V2GaC [P63/mmc], Al substituting for Ga, 1 in 8 by r2SCAN+SOC => density of states N(E) averaged over approximately EF ± 0.4 eV 0.557 states/eV per atom
CsRbPdSe2 [Imm2], (010) facet, 19.0 Å film by TM => ionization energy 3.85 eV
PtTe2 [P-3m1], Te-site Cl (ClTe), 1 in 18 by DFT-PBEsol (remark: doubtful: it relaxed to a cell whose proportions differ from the given one's by over 8%) => density of states N(E) averaged over approximately EF ± 0.4 eV 0.414 states/eV per atom
LaPd4ZnAl2 [R-3m], Ga substituting for Zn, 1 in 4 by DFT (r2SCAN) => density of states N(E) averaged over approximately EF ± 0.4 eV 0.427 states/eV per atom
HfPd2Au [P4/mmm], neutral Pd-on-Hf antisite, 32-atom cell, from the pure elements by r2SCAN+SOC (remark: doubtful: it includes the strain energy of another functional's geometry) => ΔEf 1.69 eV
MnFeCoPd [P4mm] by PBEsol+DMFT => highest long-lived on-site d-electron moment in the paramagnetic (PM) phase 3.379 μ_B, maximum short-time (τ = 0) d-shell moment 3.580 μ_B
Zr2Zn3 [Fdd2] by r2SCAN+SOC => density of states N(E) averaged over approximately EF ± 0.2 eV 0.870 states/eV per atom
MnTe2S6 [C2/m] by B3LYP => maximum atom-resolved spin moment 3.295 μ_B
RuRh2Pt6 [C2/m] by r2SCAN+D3(BJ)-ATM+SOC => density of states N(E) averaged over approximately EF ± 0.4 eV 1.374 states/eV per atom
TiIrO4 [Pmn21], (100) surface, 9.2 Å film by DFT-PBEsol => surface energy σ 1.98 J/m²
Ba2BiSbO6 [R-3] by hybrid DFT (HSE06) => calculated widest band gap in the vicinity of the Fermi level 2.917 eV, calculated HOMO-LUMO energy gap ΔEHL 2.917 eV
NiCuAl [I4mm], (110) facet, 10.3 Å film by DFT (LDA) => density of states N(E) averaged over approximately EF ± 0.2 eV 0.479 states/eV per atom
VGe2 [I4/mmm] by hybrid DFT (HSE06) => density of states N(E) averaged over approximately EF ± 0.4 eV 0.343 states/eV per atom
Ruddlesden-Popper Ba2ZrO4 by RS-DDH => calculated widest band gap in the vicinity of the Fermi level 5.288 eV, calculated HOMO-LUMO energy gap ΔEHL 5.288 eV
Be2Pr2GeO7 [P-421m], (100) facet, 3.8 Å film by hybrid DFT (HSE06) (remark: not the ground state) => calculated energy band gap 4.13 eV
Nb4Mo8IrRh3 [Cm] by PET-MAD-S 1.6 (machine-learned potential) => polycrystalline shear modulus in the Voigt-Reuss-Hill approximation 90.46 GPa, E_Hill 237.6 GPa, highest zone-center phonon frequency of the computed cell 263.8 cm⁻¹, excess enthalpy over a mechanical mixture of Ama2 NbMo2Ir and Ama2 NbMo2Rh -1.464 meV per atom, VRH Poisson's ratio 0.313, longitudinal wave velocity of the polycrystalline aggregate 5.549 km s⁻¹